r²SCAN run on substitutional Mn on the Al site at the Σ5(310)[001] symmetric tilt grain boundary of CsCl-type NiAl, areal solute density 3.86 atoms/nm² finished: minimum Mn-Ni distance = 2.64 Å, minimum Mn–Mn separation = 2.86 Å, minimum Mn-Al distance = 2.92 Å, change in grain boundary normal expansion with respect to the clean boundary = 0.05 Å, manganese solute magnetic moment = 3.95 μ_B